Computed values

an isolated Mo adatom at the A step of stepped Al(111) (square microfacet) was studied in RPBE (remark: the same calculation in r2SCAN+rVV10 missed its lab check on metal adatoms; the adatom is metastable, as it's lower once it enters or rearranges the surface), where its step-foot adsorption energy, E$_{ads}$ = E(slab+atom) − E(slab) − E(atom) equals -4.107 eV.

A Hf–Na defect pair (Hf$_\text{Si}$–Na$_\text{i}$) in alpha-quartz SiO$_2$ (space group P3$_2$21) (charge 0, spin 1/2, about C1 symmetry, nucleus: O with 1 Si at 1.58 Å, 1 Hf at 2.01 Å and 1 Na at 2.12 Å, 2.01 Å from the atom with the most spin) was studied in r2SCAN on HSE06 geometries (remark: this charge is never the stable one; in a test radical the isotropic part was over 25% off the all-electron value), where its isotropic ¹⁷O HFCC equals -44.5 MHz and its ¹⁷O anisotropic HFCC A$_{aniso}$ (A∥ = A$_{iso}$ + 2A_aniso) equals -2.67 MHz.

The band of the C-H stretch of CH3 bonded to two Mo and Pt (the highest in wavenumber of 3 such; one mode per cell) at the reacting site after the step Pt(MeCp)Me3 → Pt(MeCp)Me2* + Me* on bare Mo(110) (1.1 nm² cell) was studied in PBEsol (remark: not checked against measurements; other bonds also changed, which the equation doesn't show; the product may have lower forms), where its absolute IR intensity A per cell (E-field perpendicular to the surface) equals 0.5 km/mol.

Within rev-vdW-DF2, an ordered monolayer of the phosphonic acid C11H26NO3P (R-PO(OH)2 → RPO3H* + ½ H2, R = 11-aminoundecyl) on adsorbate-free Co(0001) surface (4.76 molecules per nm², 1 per cell) (remark: not checked against measurements; uncertain by about 0.2 μB) is found to have a change in slab spin moment due to the molecular overlayer (ferromagnetic state) of 0.0 μB per molecule.

The step along [001] on the (110) surface of Ir (space group Fm-3m) (unreconstructed, one layer high, from the vicinal (650) surface with terraces 14.9 Å wide, for the Ir atom with 6 neighbours within 3.25 Å) was studied in PBEsol, where its displacement Δz from the ideal bulk site along the outward normal of the vicinal surface equals -0.17 Å, its mean signed deviation of bond lengths from their bulk values equals -3.2 % and its occupied d-band center relative to the Fermi level equals -2.73 eV.

a magnesium adatom on tantalum (110) was studied in transition-state theory on r2SCAN+rVV10 (remark: this method missed its lab check on barriers), where its hopping rate per path in the easiest direction at 25 °C equals 4.5e+10 s⁻¹.

Within r2SCAN molecular dynamics, the recoil ejection of HfF from the surface of ($\bar{1}$11) surface of monoclinic HfO$_2$, originally clean, then F-substituted (O replaced by 2 F, 1.5 per nm²) (kick along the outward normal to the group HfF as a whole with ligands that it shared with its neighbours, which has 6 Hf-O and 1 F-Hf bonds to the surface and whose Hf lies 1.93 Å below the highest atom, 1.31 nm² cell at 0 K, one trajectory after a recoil of 25.41 eV) is found to have a rise in potential energy 231.02 fs into the simulation of 16.45 eV.

the gas-phase insertion SiCl(CH3)3 + SiF2 → CH3Si(CH3)2SiClF2 was studied in r2SCAN-D4//ωB97X-D3(BJ) (remark: the same calculation in ωB97M-V missed its lab check on activation energies), where its Δ‡H at 298 K (singlet PES, referenced to separated reactants) equals 43.3 kJ/mol.

Ti at the La position (TiLa) in hexagonal La$_2$O$_3$ (space group P$\bar{3}$m1) (net spin 1 μB at charge +2 and 0 μB at charge +1) was studied in HISS (remark: the host also self-traps holes; such barriers missed their lab check, and real ones can be far lower), where its classical hole capture barrier at charge +1 from the configuration coordinate diagram equals 0.00 eV and its Marcus-theory energy barrier to hole capture, initial charge +1 equals 0.00 eV.

Within PBEsol on r2SCAN geometries, Fe migration by the vacancy mechanism in ZrC (space group Fm-3m) (on Zr's site, paired with a vacancy of Zr) (remark: not checked against measurements; a lower path may be missing; activation energies built on it missed their lab check) is found to have an E$_m$ (3D) of 4.47 eV and a highest transition-state energy among the impurity hops, referenced to the ground-state impurity–vacancy complex of 4.47 eV.

gaseous GaMe2(CF3) (name: dimethyl(trifluoromethyl)gallium) was studied in G0W0@ωB97X-D3(BJ)//ωB97X-D3(BJ) (remark: not checked against measurements), where its binding energy of occupied level 8 counted down from the HOMO, degenerate levels counted once equals 18.7 eV, its binding energy of occupied level 9 counted down from the HOMO, degenerate levels counted once equals 19.2 eV, its binding energy of occupied level 10 counted down from the HOMO, degenerate levels counted once equals 22.3 eV, its binding energy of occupied level 11 counted down from the HOMO, degenerate levels counted once equals 22.5 eV, its binding energy of occupied level 12 counted down from the HOMO, degenerate levels counted once equals 22.7 eV and its binding energy of occupied level 13 counted down from the HOMO, degenerate levels counted once equals 26.5 eV.

Within r2SCAN+rVV10, an adatom of Al on free-standing monolayer 1T-SnS2 (remark: the adatom has sunk in, nearly as a split interstitial; such values missed their lab check) is found to have a double donor level (+2/+1) above E$_v$ of -0.17 eV, a double donor level (+2/+1) below E$_c$ of 2.13 eV and a (+2/+1) charge transition level relative to the vacuum level of -7.29 eV.

Within BEEF-vdW on rescaled rev-vdW-DF2 geometries, substitutional Ir on one Si site 4.4 Å below the Si-terminated (112) surface of tetragonal WSi$_2$ (remark: the same calculation in rev-vdW-DF2 missed its lab check on pure metals) is found to have a ΔE$_{sub}$ (Ir from Ir(s), Si to Si(s)) of 2.30 eV.

a short-circuited RuO$_2$(100)/Hf$_{0.5}$Zr$_{0.5}$O$_2$(001)/RuO$_2$(100) capacitor with a polar Pca2_1 film and O-terminated electrodes (10 cation planes thick, ordered alloy, rutile RuO2 strained to fit the film, abrupt single-domain model, polarization counted from cubic fluorite) was studied in LDA on r2SCAN+rVV10 geometries (remark: not checked against measurements; sensitive to spin), where its normal component of the electric field within the film (negative if directed against the polarisation) equals -6.5 MV/cm.

Within r2SCAN ΔSCF on HSE06 geometries, a Zr atom (bonded to 6 O at 2.03 to 2.44 Å; 2.1 Å from the defect's centre; 4.8 Å into the amorphous Hf0.5Zr0.5O2 from the other interface) at an O vacancy (charge 0; 5.6 Å into the amorphous Hf0.5Zr0.5O2 from the interface) in a stack of amorphous Hf$_{0.5}$Zr$_{0.5}$O$_2$ film on amorphous SiO$_2$ (remark: atoms' shifts narrowly missed their lab check; one small model of the interface; includes a wider rearrangement of the stack) is found to have a Zr 3d BE shift vs. the same atom without the defect of -1.37 eV.

A hydroxyl's O at an O vacancy holding two H (charge +2) in amorphous In-Ga-Zn-O (In:Ga:Zn = 5:1:6) was studied in HSE06 ΔSCF on r2SCAN geometries (remark: a learned potential made the glass; without the cell's charged background, about 0.2 eV higher per unit of positive charge; some sites include a lasting rearrangement of the glass), where its mean shift in O 1s core-electron binding energy (ΔCEBE) across 7 sites, measured from the oxygen average in the defect-free film equals 1.33 eV, its O 1s chemical shift with respect to the average O 1s binding energy in the defect-free film, lowest of 7 sites equals 0.88 eV and its E$_b$(O 1s, highest of 7 sites) − E$_b$(O 1s, defect-free film mean) equals 1.75 eV.

A surface Al atom (bonded to 3 N, and to C of the adsorbate; 0.2 Å above the adsorbate-free surface's top heavy atom) beside reacted hexafluorobutadiene (split into 3 × F (on Al) and C4F3 (on Al and N)) on clean AlN(10$\bar{1}$0) surface (coverage 1.08 per nm²) was studied in r2SCAN+rVV10 (remark: other products may be lower), where its minimum bond distance r$_{min}$(Al–N) equals 1.88 Å, its largest bond length d(Al–N) equals 1.96 Å and its aluminum–carbon bond distance to the adsorbate equals 2.00 Å.

A S–Si defect pair (SAs–SiAs) in GaAs (charge 0, atom: Ga with 1 Si at 2.37 Å, 2 As at 2.46 Å and 1 S at 2.54 Å, 2.4 Å from the defect) was studied in r2SCAN ΔSCF (remark: such values missed their lab check, which had only other elements; one k-point can split like atoms by about 0.3 eV), where its Ga 2p core-level shift (CLS) referenced to the ideal bulk crystal equals 0.02 eV, its Ga 2p initial-state CLS vs. defect-free bulk equals -0.01 eV and its final-state contribution to the Ga 2p core-level shift relative to the perfect crystal equals 0.03 eV.

Within LAK with a full core hole on r2SCAN geometries, an O atom (neighbours Zn at 1.90 Å (which has 3 O), In at 2.11 Å (5 O), In at 2.14 Å (6 O), In at 2.46 Å (6 O); 2.28 Å from the defect) at an O vacancy (charge +2; the missing O was bonded to 2 In and 1 Zn; nearest metals In at 2.3 Å, Zn at 2.4 Å, In at 2.6 Å, Zn at 2.9 Å and In at 3.1 Å) in amorphous In-Ga-Zn-O (In:Ga:Zn = 4:1:1) (1 eV broadening, energy scale calibrated to ZnO's measured peak) (remark: not checked against measurements; a learned potential made the glass) is found to have an O K-edge XANES peak height (absolute cross section, peak 1 of 3) of 0.85 Mb, a peak absorption cross section at the oxygen K edge (2nd peak out of 3) of 0.83 Mb and an oxygen K-edge X-ray absorption cross section at peak 3 of 3 of 0.36 Mb.

Within PBEsol, an ordered substitutional alloy with Sb occupying 1/16 of the Cu sites in Cu (space group Fm$\bar{3}$m) (neutral Cu15Sb cell of symmetry Im-3m, in tension along [110], other stresses relaxed) (remark: not checked against measurements; earlier instabilities weren't tested) is found to have a tensile σ$_{ideal}$ (first true-stress peak) of 4.18 GPa, an ε$_{eng}$ at peak tensile stress of 7.5 % and a change in ideal tensile strength relative to the pure host of -26.3 %.

Within r2SCAN+rVV10, the etch step (*N)2Si(OH)2 + H2O(g) + H2O(g) → (*N)Si(OH)3 + *NH + H2O(g) (H2O breaking the Si-N back bond, with a second H2O as the proton's relay; once the site has reacted with 1 H2O) on β-Si$_3$N$_4$(10$\bar{1}$0) surface with 4.5 NH$_2$ groups and 4.5 NH groups per nm² (1.32 nm² cell) is found to have an E$_{HOMO}$ of the reacted slab (E$_{vac}$ = 0, any gas product removed) of -4.95 eV, a lowest unoccupied eigenvalue of the reacted slab, referenced to the vacuum level, with no gas-phase products present of -0.77 eV and an outward surface dipole change per cell from before to after the step, with any gas-phase product removed of 0.17 e Å.

An O atom (bonded to 1 In and 2 Ga; 2.47 Å from the defect) at an O vacancy holding one H (charge -1; as H on metal; the missing O was bonded to 2 In and 1 Ga; nearest metals In at 2.0 Å, Ga at 2.2 Å, In at 2.3 Å, In at 3.4 Å and Ga at 3.6 Å) in amorphous In-Ga-Zn-O (In:Ga:Zn = 3:1:1) was studied in r2SCAN (remark: such values missed their lab check; a learned potential made the glass; metals trap two of the electrons, and in HSE06 such forms are almost never as stable as charge +1), where its ¹⁷O NMR quadrupolar coupling parameter C_Q equals 4.02 MHz and its η (EFG) equals 0.74.

HF$_2$⁻-mediated Si–N bond breaking in the Si(OH)$_3$-NH$_2$ cluster model of silicon nitride in water (no further explicit waters, etchant at 1 mol/L, an alternative to the lowest path found, associative path) was studied in PBE0-D3(BJ)/SMD//B3LYP-D4 (remark: this method missed its lab check; with so few waters the barrier may be far off; ωB97M-V's Si-N barriers are far below those from measured etch rates), where its ΔG‡ at 25 °C (maximum rise in G from the reactants or any prior minimum) equals 57.4 kJ/mol.

Within PBEsol on HSE06 geometries, Ir at the Ga position (IrGa) in beta-Ga$_2$O$_3$ (space group C2/m) (charge +2, spin 1, on the Ga site with 6 O at a mean 2.00 Å, about Cs symmetry, nucleus: Ir with 6 O at 1.91 to 2.01 Å, part of the defect and with the most spin) (remark: transition-metal guests' couplings missed their lab check; the orbital term is left out, and may be large; the isotropic part lacks core polarization) is found to have an anisotropic ¹⁹³Ir hyperfine constant b (A∥ = a + 2b) of 9.47 MHz.